PET-OMat-S (machine-learned potential) gives NaRhSe2 (P-3m1) an elastic stiffness c44 of 21.67 GPa, a Poisson's ratio ν_H in the Hill approximation of 0.279, a polycrystalline longitudinal elastic wave velocity v_l of 4.098 km s⁻¹, an isotropic aggregate V_S of 2.269 km s⁻¹ and a Debye temperature from elastic wave velocities of 272.6 K.